[v2-sregTM] Ca2MgRhO6 (R-3): density of states within about 0.2 eV of the Fermi level = 0.205 states/eV per atom, spin polarisation near the Fermi level = 22.02 %, largest spin moment on one atom = 1.364 μB
[optB88-vdW] KCaNb2O6 (Cmmm), under +3% shear between [010] and [001]: density of states within about 0.2 eV of the Fermi level = 0.181 states/eV per atom